## AlMnNi₆ in No. 123
r2SCAN results
real part of the dielectric constant at a wavelength of 633 nm: -0.65
imaginary part of the dielectric constant at a wavelength of 633 nm: 33

## NbPdPt in No. 44
r2SCAN results
real part of the dielectric constant at a wavelength of 633 nm: 5.4
imaginary part of the dielectric constant at a wavelength of 633 nm: 23

## BaGe₂Mg₂Zn₂ in No. 166
r2SCAN results
real part of the dielectric constant at a wavelength of 633 nm: 6.4
imaginary part of the dielectric constant at a wavelength of 633 nm: 23

## YAgHgCd in F-43m
r2SCAN results
real part of the dielectric constant at a wavelength of 633 nm: -14
imaginary part of the dielectric constant at a wavelength of 633 nm: 13

## InSr₈ in No. 139
r2SCAN results
real part of the dielectric constant at a wavelength of 633 nm: -7.3
imaginary part of the dielectric constant at a wavelength of 633 nm: 8.4

## AuCaGe₂ in No. 63
r2SCAN results
real part of the dielectric constant at a wavelength of 633 nm: 0.54
imaginary part of the dielectric constant at a wavelength of 633 nm: 12

## Co₄Mn₃Ti in No. 229
r2SCAN results
real part of the dielectric constant at a wavelength of 633 nm: 16
imaginary part of the dielectric constant at a wavelength of 633 nm: 17

## europium disilicide (EuSi₂) in No. 191
r2SCAN results
real part of the dielectric constant at a wavelength of 633 nm: -15
imaginary part of the dielectric constant at a wavelength of 633 nm: 16

## Mo₄V₅W₂ in No. 12
r2SCAN results
real part of the dielectric constant at a wavelength of 633 nm: -1.7
imaginary part of the dielectric constant at a wavelength of 633 nm: 27

## Pt₅Rh₅W₂ in No. 12
r2SCAN results
real part of the dielectric constant at a wavelength of 633 nm: -8.2
imaginary part of the dielectric constant at a wavelength of 633 nm: 49

## SSb₅Y₆ in No. 12
r2SCAN+rVV10 results
real part of the dielectric constant at a wavelength of 633 nm: 9.9
imaginary part of the dielectric constant at a wavelength of 633 nm: 11

## Fe₂Nb₃ in No. 123
r2SCAN results
real part of the dielectric constant at a wavelength of 633 nm: -1.7
imaginary part of the dielectric constant at a wavelength of 633 nm: 23

## CaGe₂Pd in No. 71
r2SCAN results
real part of the dielectric constant at a wavelength of 633 nm: -4.1
imaginary part of the dielectric constant at a wavelength of 633 nm: 17

## NbMoIrPt in Pmmm
r2SCAN results
real part of the dielectric constant at a wavelength of 633 nm: 3.8
imaginary part of the dielectric constant at a wavelength of 633 nm: 35

## Pt₂RhZn₄ in No. 139
r2SCAN results
real part of the dielectric constant at a wavelength of 633 nm: -3.6
imaginary part of the dielectric constant at a wavelength of 633 nm: 21

## CdLiPd in No. 156
r2SCAN results
real part of the dielectric constant at a wavelength of 633 nm: -7.0
imaginary part of the dielectric constant at a wavelength of 633 nm: 15

## InMg₂Zn in No. 123
r2SCAN results
real part of the dielectric constant at a wavelength of 633 nm: -20
imaginary part of the dielectric constant at a wavelength of 633 nm: 22

## FeHf in No. 221
r2SCAN results
real part of the dielectric constant at a wavelength of 633 nm: 7.3
imaginary part of the dielectric constant at a wavelength of 633 nm: 21

## HfPd2Au in P4/mmm
r2SCAN results
real part of the dielectric constant at a wavelength of 633 nm: 8.0
imaginary part of the dielectric constant at a wavelength of 633 nm: 18

## Ca3Tl5 in Cmcm
r2SCAN results
real part of the dielectric constant at a wavelength of 633 nm: -16
imaginary part of the dielectric constant at a wavelength of 633 nm: 15

## Sr2Ni2In in Cmmm
r2SCAN results
real part of the dielectric constant at a wavelength of 633 nm: -4.0
imaginary part of the dielectric constant at a wavelength of 633 nm: 15

## MoGeAs in C2/m
r2SCAN results
real part of the dielectric constant at a wavelength of 633 nm: 19
imaginary part of the dielectric constant at a wavelength of 633 nm: 15

## Al₄CuPt₃Y₂ in No. 115
r2SCAN results
real part of the dielectric constant at a wavelength of 633 nm: -10
imaginary part of the dielectric constant at a wavelength of 633 nm: 12

## Sr4Pd5ZnP6 in Immm
r2SCAN results
real part of the dielectric constant at a wavelength of 633 nm: 3.2
imaginary part of the dielectric constant at a wavelength of 633 nm: 11